Calculated properties

Formula	Symmetry	Method	Remark	Net moment [μB per atom]
Sm3Os	Pnma	r²SCAN	4f moments left out	0.00
Sc₂CO	Fd-3m	HSE	-	0.00
MgHfIr₂	Fm-3m	r²SCAN	-	0.00
gold dioxide	Pnnm	r²SCAN	-	0.00
BiMgAlS₄	P4/nnc	r²SCAN	-	0.00
YFe₃IrAs₁₂	R-3	GGA-PBEsol	-	0.00
Mn₂HS	Cmcm	r²SCAN	the magnetic order is undecided	0.00
MnBe₂	P6₃/mmc	r²SCAN	-	0.00
Be₃Si₃O₆N₂	R3	r²SCAN	-	0.00
VTcTe	F-43m	r2SCAN+rVV10	-	0.00
rocksalt hafnium carbide	Fm-3m	r²SCAN	-	0.00
TiNb₄WSn₂	P-4m2	r²SCAN	-	0.00
Bi3ScO7	C2221	r²SCAN	-	0.00
SrCu₉Zn₄	I4/mcm	r²SCAN	-	0.00
beryllium selenide	P6₃/mmc	r²SCAN	-	0.00
AgZn₂AlO₄	I-42m	HSE	-	0.00
Cu₂AlBTe₄	I-4	r²SCAN	-	0.00
PtZr₂Se₆	P-31m	r2SCAN+rVV10	-	0.00
KFePtO4	P21/m	r2SCAN+U	-	0.00
LiZnGeTaN₄	I-4	r²SCAN	-	0.00
CsHg₂AlSe₄	P3₁21	r²SCAN	-	0.00
Cs₃KFeCrO₈	P3m1	r2SCAN+U	the magnetic order is undecided	0.00
ZnAlGeN₃	I-42d	r²SCAN	-	0.00
LuYAsTe	R3m	r2SCAN+rVV10	-	0.00